Calculated properties

| formula | space group | system | method | remark | result | observed |
|---|---|---|---|---|---|---|
| Ti₂Nb₂C₃N | R3̄m | - | DFT-r2SCAN | - | heat of formation -1.10 eV per atom | - |
| PdNi₂Sn₄ | C2/m | (1 1 0) facet, 11.6 Å film | DFT-HSE06 | - | work function φ 4.49 eV | - |
| MgCd2ZnO4 | P3m1 | neutral Cd-on-Mg antisite (site 2 of 2), 48-atom cell | DFT (LDA) | - | theoretical HOMO-LUMO gap 0.000 eV | - |
| Sc₂Ga₃AlN₆ | C2/m | (1 0 0) facet, 9.1 Å film | HISS+SOC | - | theoretical VBM–CBM gap 2.79 eV | - |
| TaNbAu4 | Cmmm | - | PET-OMat-S (machine-learned potential) | - | Debye temperature (elastic) 252.6 K | - |
| Co3CuAl2 | P3m1 | - | PET-OMat-S (machine-learned potential) | - | second-order elastic constant C44 60.72 GPa; Poisson's ratio from the Hill-averaged bulk and shear moduli 0.302; longitudinal sound speed in the polycrystalline material 5.799 km/s; transverse acoustic velocity v_T in polycrystalline form 3.087 km/s; Debye temperature (elastic) 447.4 K | - |
| CaAl₂S₂Se₂ | Cccm | Alᵢ⁰, 56-atom cell | MVS | - | total spin moment m_s of the cell 0.994 Bohr magnetons; maximum atom-resolved spin moment 0.114 Bohr magnetons | - |
| CaGa₄O₇ | C2/c | - | DFT (LDA) | - | theoretical width of the largest electronic gap close to E_F 2.618 eV; theoretical HOMO-LUMO gap 2.618 eV | - |
| Sr₂LaRh | R3m | (112̄0) facet, 10.4 Å film | N12 | - | work function φ 2.26 eV | - |
| Pd₂Ge | P31m | In_Pd (11-fold site), 1 in 18 | optPBE-vdW | - | near-Fermi-level density of states (DOS, window half-width ≈ 0.4 eV) 0.227 states/eV per atom | - |
| SrRhGa | P4/nmm | - | PBEsol+DMFT | - | largest local d moment surviving at long times in the paramagnet 0.016 Bohr magnetons; maximum equal-time d-shell moment 1.114 Bohr magnetons; m*/m_band 1.030 | - |
| Zr₂V₃Pt | P6₃/mmc | (101̄0) facet, 8.8 Å film | DFT-r2SCAN | - | near-Fermi-level density of states (DOS, window half-width ≈ 0.2 eV) 1.167 states/eV per atom | - |
| ScHfP₂ | I4₁/amd | (1 1 0) facet, 5.5 Å film | HISS | - | work function φ 3.97 eV | - |
| Ta₂WMo₅N₈ | P3m1 | P_N (site 3 of 8), 12.5% P | rev-vdW-DF2 | - | near-Fermi-level density of states (DOS, window half-width ≈ 0.4 eV) 0.413 states/eV per atom | - |
| HfTi4C5 | I4/mmm | - | OFR2 | doubtful: it includes the strain energy of another functional's geometry | heat of formation -1.02 eV per atom | - |
| SrAgCuGe₂ | I4̄m2 | Agᵢ⁰, 25-atom cell, from the pure elements | DFT-r2SCAN | - | E_f 1.65 eV | - |
| MnB | I4₁/amd | - | DFT-r2SCAN | - | magnetic moment 1.05 μB/atom | MnB (Pnma): saturation moment per atom = 0.96 μB (extrapolated to 0 K) |
| AgCu | P4/nmm | (100) surface, 4.3 Å film | DFT-PBEsol | - | theoretical VBM–CBM gap 0.00 eV | - |
| CrWN₂ | R3m | - | DFT-HSE06 | not the ground state | magnetic moment 0.84 μB/atom | - |
| TiPd | - | (100) slab, about 11 Å thick, with Pt for the outermost Pd | DFT-PBEsol | - | average nearest-neighbor distance 2.638 Å; thickness d from the bottommost to the topmost atom 9.228 Å; nearest-neighbour distance from a substitution site to the rest of the slab 2.575 Å | - |
| KTlCdSnTe₄ | I222 | (0 1 0) facet, 12.6 Å film | DFT-HSE06 | - | E_vac − E_VBM 6.01 eV | - |
| Pb₂Sn₄S₃Se₃ | P3̄m1 | (101̄0) facet, 3.6 Å film | HSE12 | - | electron affinity (EA) 3.74 eV | - |
| PtAu₄Ag₄ | I4/mmm | (1 1 0) facet, 12.1 Å film | r2SCAN+D3(BJ)-ATM | - | near-Fermi-level density of states (DOS, window half-width ≈ 0.2 eV) 0.227 states/eV per atom | - |
| Y₂Ni₂Ga | Immm | (1 0 0) facet, 6.2 Å film | MACE-MPA-0 (machine-learned potential) | - | surface energy γ 1.25 J/m2 | - |